{"compound": "zircon-type LuVO4", "space_group": "I4_1/amd", "system": "neutral vanadium vacancy (Vac_V), 36-atom cell, from the pure elements", "method": "DFT (r2SCAN)", "E_f [eV]": 17.4}